DFT results

Crystal, Symmetry, Functional, Result
CdInSbTe, "R3m, #160", r²SCAN+rVV10, mean Bader basin volume (Cd) 25.4 Å³; mean Bader basin volume (In) 27.0 Å³; mean Bader basin volume (Sb) 41.9 Å³; mean Bader basin volume (Te) 44.5 Å³
LaMgGa3, "Cmcm, #63", DFT-r2SCAN, mean Bader basin volume (La) 23.6 Å³; mean Bader basin volume (Mg) 8.3 Å³; mean Bader basin volume (Ga) 26.9 Å³
Cs2BeS2, P21/c, r²SCAN+rVV10, mean Bader basin volume (Cs) 38.9 Å³; mean Bader basin volume (Be) 2.3 Å³; mean Bader basin volume (S) 39.6 Å³
YPt2Ga2, "I4/mmm, #139", DFT-r2SCAN, mean Bader basin volume (Y) 15.4 Å³; mean Bader basin volume (Pt) 25.1 Å³; mean Bader basin volume (Ga) 13.6 Å³
Ag2BiO3, Pnn2, DFT-r2SCAN, mean Bader basin volume (Ag) 18.9 Å³; mean Bader basin volume (Bi) 15.5 Å³; mean Bader basin volume (O) 12.7 Å³
Y2Ni3P, Fmmm, DFT-r2SCAN, mean Bader basin volume (Y) 14.8 Å³; mean Bader basin volume (Ni) 17.3 Å³; mean Bader basin volume (P) 20.5 Å³
Ba3Pd4Sn2, "C2/m, #12", DFT-r2SCAN, mean Bader basin volume (Ba) 28.5 Å³; mean Bader basin volume (Pd) 25.3 Å³; mean Bader basin volume (Sn) 29.5 Å³
Ta3W, "Immm, #71", DFT-r2SCAN, mean Bader basin volume (Ta) 16.6 Å³; mean Bader basin volume (W) 19.9 Å³